Compound  Functional  Remark  Free energy of adsorption with harmonic vibrational contributions at 200 °C and 10 Pa [eV]  Free energy of adsorption with harmonic vibrational contributions at 300 °C and 10 Pa [eV]  Free energy of adsorption with harmonic vibrational contributions at 400 °C and 10 Pa [eV]
SiHF3 adsorbed on Co/Si-terminated CoSi2(110)  optB88-vdW//rev-vdW-DF2  the same calculation in rev-vdW-DF2 missed its lab check on binding energies  0.81  1.02  1.23
CH3I(ads) on the mixed Ni–Si termination of NiSi(010) (unit cell edges b < a < c)  r2SCAN+rVV10//rev-vdW-DF2  the same calculation in rev-vdW-DF2 missed its lab check on binding energies  0.38  0.60  0.81
AlI3 adsorbed on Al/Cu-terminated η2-CuAl(001) (axes b < c < a)  RPBE//rev-vdW-DF2  the same calculation in rev-vdW-DF2 missed its lab check on binding energies  -0.10  0.17  0.43
CH3C(CH2)OH adsorbed on Al-terminated NiAl(100)  optB88-vdW//rev-vdW-DF2  the same calculation in rev-vdW-DF2 missed its lab check on binding energies  -1.04  -0.75  -0.47